First-principles data

formula, method, new Ti–H bond length in the first product [Å], "Ti-H Mayer BO (bond formed, product 1)", Hirshfeld charge q(Ti) in the first product [e], newly formed Al–Cl bond distance in product 2 [Å], "Al-Cl Mayer BO (bond formed, product 2)", Hirshfeld atomic charge of Al in the second reaction product [e]
ligand-exchange pathway from TiH3Cl + AlH3 to TiH4 + AlH2Cl in the gas phase, ωB97X-D3(BJ), 1.69, 0.97, 0.57, 2.10, 1.18, 0.52